DFT results

With PBE, we obtain for monoclinic TaPt3S2Se6 [#6] a density of states within about 0.4 eV of the Fermi level of 0.256 states/eV per atom.
With r2SCAN+rVV10, we obtain for a neutral N vacancy (next to 3 Hf and 3 Zr) in Hf3Zr2N5 [C2/m] (30-atom cell) a density of states within about 0.4 eV of the Fermi level of 0.311 states/eV per atom.
Calculations on neutral hafnium on the tantalum site (Hf_{Ta}) in cubic HfTa3C4 [#221] (32 atoms/cell) with r2SCAN (remark: doubtful) yield a density of states within about 0.4 eV of the Fermi level of 0.288 states/eV per atom.
With revTPSS, we obtain for α-W a density of states within about 0.4 eV of the Fermi level of 0.454 states/eV per atom.
With SCAN, we obtain for monoclinic Ta2Nb2AsP3 [#5] a density of states within about 0.4 eV of the Fermi level of 0.186 states/eV per atom.
With WC, we obtain for a carbon-for-nitrogen substitution (C_{N}) in rock-salt HfN (1 out of 16) a density of states within about 0.4 eV of the Fermi level of 0.289 states/eV per atom.
Calculations on Cd substituting for Ag in LaAg2 [Imma] (1 in 16) with PBE yield a density of states within about 0.4 eV of the Fermi level of 0.753 states/eV per atom.
Calculations on TiNbN2 [P4/mmm] with PBEsol yield a density of states within about 0.4 eV of the Fermi level of 0.444 states/eV per atom.
With PBEsol, we obtain for a sulfur-for-nitrogen substitution (S_{N}) in rhombohedral Ti2CN [#166] (1 out of 7) a density of states within about 0.4 eV of the Fermi level of 0.333 states/eV per atom.
With PBEsol, we obtain for an aluminum substitutional (Al_{Cd}) in hcp Cd (1 out of 36) a density of states within about 0.4 eV of the Fermi level of 0.239 states/eV per atom.
With r2SCAN+rVV10, we obtain for trigonal TiMoS2Se2 [#156] a density of states within about 0.4 eV of the Fermi level of 0.272 states/eV per atom.
Calculations on a neutral missing silicon atom (v_{Si}) (site 2 of 4) in orthorhombic ZrTiSi4 [#38] (30 atoms/cell) with PW91 yield a density of states within about 0.4 eV of the Fermi level of 0.295 states/eV per atom.
With LDA, we obtain for a neutral Sn-on-Pt antisite in SnPtTe4 [P2/m] (24-atom cell) a density of states within about 0.4 eV of the Fermi level of 0.442 states/eV per atom.
With rev-vdW-DF2, we obtain for Hg substituting for Sb in Ge2SbGaTe5 [P3m1] (1 in 4) a density of states within about 0.4 eV of the Fermi level of 0.367 states/eV per atom.
With PBEsol, we obtain for a carbon-for-nitrogen substitution (C_{N}) in tetragonal CrN [#139] (1 out of 16) a density of states within about 0.4 eV of the Fermi level of 0.662 states/eV per atom, a spin polarisation near the Fermi level of -1.14 %, a net spin moment of the cell of 2.3 μB and a largest spin moment on one atom of 1.870 μB.
With PBEsol, we obtain for a zinc-for-iron substitution (Zn_{Fe}) in trigonal FeCoNi [#156] (1 out of 9) a density of states within about 0.4 eV of the Fermi level of 1.182 states/eV per atom, a spin polarisation near the Fermi level of -50.22 %, a net spin moment of the cell of 39.51 μB and a largest spin moment on one atom of 2.427 μB.